| Formula | Symmetry | Case | Method | Remark | Result |
|---|---|---|---|---|---|
| a free-standing (110) film of 16 cation layers cut from monoclinic (P21/c) Hf0.5Zr0.5O2 | - | Hf and Zr in alternate planes, bare | r²SCAN+rVV10 | not checked against measurements | average nearest-neighbour bond length in cation plane 1 starting from the higher-vacuum-level face 2.070 angstrom; average nearest-neighbour bond length in cation plane 2 starting from the higher-vacuum-level face 2.129 angstrom; average nearest-neighbour bond length in cation plane 3 starting from the higher-vacuum-level face 2.126 angstrom; average nearest-neighbour bond length in cation plane 4 starting from the higher-vacuum-level face 2.132 angstrom; average nearest-neighbour bond length in cation plane 5 starting from the higher-vacuum-level face 2.133 angstrom; average nearest-neighbour bond length in cation plane 6 starting from the higher-vacuum-level face 2.134 angstrom |
| tetragonal (P42/nmc) ZrO2 with Sr on 6.25% of the cation sites and compensating vacancies on 3.12% of the O sites, with the dopants filling adjacent cation planes in turn, normal to the polar phase's c axis | - | stress-free, Zr30Sr2O62 cell | r²SCAN+rVV10 | not checked against measurements; the tetragonal cell is distorted, and is tetragonal only on average | tr(ε_∞)/3 4.95 |
| rock-salt magnesium oxide | - | C on the O site, charge +2, spin 1, about C2v symmetry, nucleus: O with 6 Mg at 2.08 to 2.14 Å, 3.27 Å from the atom with the most spin, mean of 4 alike | PBEsol on HSE06 geometries | this charge is never the stable one | a_iso(¹⁷O) -1.33 MHz; anisotropic ¹⁷O hyperfine coupling constant b (A∥ = a + 2b) -1.13 MHz; ¹⁷O quadrupole coupling constant -0.46 MHz; site spin magnetisation (Voronoi-cell integration) 0.012 electrons |
| amorphous Si₂N₂O surface bearing 1.7 NH₂ groups, 3.4 OH groups and 3.4 NH groups per square nanometer | - | etch step (*NH)2(*O)SiF + HF(g) → (*NH)(*O)SiF2 + *NH2 (HF breaking the Si-N back bond), starting coordination of the Si site: 1 F at 1.59 Å + 1 O at 1.64 Å + 2 N at 1.69, 1.71 Å, scissile bond 1.71 Å, A_cell = 1.18 nm² | RPBE//r²SCAN+rVV10 | not checked against measurements; its edge-sharing tetrahedra may be unusually reactive; one patch of a glass that a learned potential made; one site of one small amorphous model; the surface is metastable, as it has a lower form | reaction energy ΔE_r (product relative to isolated reactants) -0.69 eV |
| interstitial N at the coincidence interface of tetragonal MoSi2(110) with Ru(0001) | - | area per solute 1.24 nm², surface cell ratio 7:19, relative rotation 4.2°, residual Ru strain 1.6% / 1.3% | DFT-r2SCAN | not checked against measurements; an idealized interface, with no sites tried inside the Ru; the conductor would break within itself first | free surface segregation energy, bulk MoSi₂ interstitial site → MoSi₂ fracture surface (negative when surface-bound) -4.62 eV |
| a vacancy of O at the head-to-tail 90° domain wall on (101) in tetragonal PbTiO3 | - | charge +2, defect at (0.5, 0.5, 0) of the non-polar parent's cell, one defect per 89 Å² of wall | r²SCAN+rVV10 | not checked against measurements; the periodic cell distorts the wall's potential step; uncorrected for its images' field, which can attract the wall | E_b to the domain wall (positive if attractive) 0.164 eV; absolute energy difference between the two domains 0.264 eV |
| amorphous InGaZnO4 (cooled at 270 K/ps) | - | O atom (bonded to 1 In, 1 Ga and 1 Zn; 3.59 Å from the defect) at interstitial H (charge +1; as a hydroxyl; nearest metals Ga at 2.3 Å, Zn at 2.5 Å, Zn at 2.6 Å, Ga at 2.6 Å and Zn at 2.8 Å) | LAK on r²SCAN geometries | such values missed their lab check; a learned potential made the glass; includes a lasting rearrangement of the glass | NQCC C_Q for ¹⁷O 4.63 MHz |
| Cu5/Si₀.₅Ge₀.₅(100)-(2×1):H (one H per surface dimer atom) | - | non-reacted adsorption configuration | DFT-PBEsol | the same calculation in r2SCAN+rVV10 missed its lab check; rests on an intact structure that is metastable against reacting with the surface | energy of the heaped or upright form less the flat-lying form 0.27 eV |
| 4H-silicon carbide | - | Al–O complex (Al(Si)–Oᵢ), 4H polytype, charge 0, spin 1/2, on the quasi-cubic site of Si, about Cs symmetry, nucleus: Al with 1 O at 1.86 Å and 4 C at 1.93 to 2.36 Å, part of the defect, 2.36 Å from the atom with the most spin | DFT-HSE06 | - | e²qQ/h of ²⁷Al 20.6 MHz; EFG asymmetry (V_xx − V_yy)/V_zz 0.21; site spin magnetisation (Voronoi-cell integration) 0.015 electrons; PAW-sphere s spin population of the atom -0.001 electrons; local p-channel spin population (PAW-sphere projection) -0.004 electrons; atomic d spin population ρ_d (PAW sphere) 0.010 electrons |
| molybdenum disilicide | I4/mmm, no. 139 | free-standing wire, 1.26 nm across and running along [110],, 42-atom Mo₁₄Si₂₈ repeat unit, axial transport at 300 K | RPBE on rescaled r²SCAN geometries | not checked against measurements; functionals differ widely on its moments; its moments gain little, and may vanish with more k-points | Sharvin conductance at a Fermi-level offset of -0.2 eV 2.57 G₀; Sharvin conductance at a Fermi-level offset of -0.1 eV 2.65 G₀; Sharvin conductance at a Fermi-level offset of +0.1 eV 3.73 G₀; Sharvin conductance at a Fermi-level offset of +0.2 eV 3.90 G₀ |
| MoCl adsorbed on Mo/N-terminated β-Mo2N(001) | - | - | rev-vdW-DF2 | this method missed its lab check | formation energy, ΔE_form, using solid Mo, HCl gas and H₂ gas as references -0.35 eV |
| hafnon (hafnium silicate) | - | oxygen divacancy (V(O)–V(O)), energetically preferred configuration in each charge state | DFT-HSE06 | the supercell may bias an open shell's anisotropy; not checked against measurements | (+2/+1) charge transition level above the VBM at -1.5% hydrostatic volume change 3.326 eV; (+2/+1) charge transition level above the VBM at +1.5% hydrostatic volume change 3.463 eV; thermodynamic transition level ε(+2/+1) relative to the valence band maximum under +2% biaxial strain in the (001) plane 3.480 eV; CTL (+2/+1) from the valence band edge at -1% strain, [100] uniaxial loading, most favourable orientation 3.405 eV; CTL (+2/+1) from the valence band edge at +1% strain, [100] uniaxial loading, most favourable orientation 3.450 eV |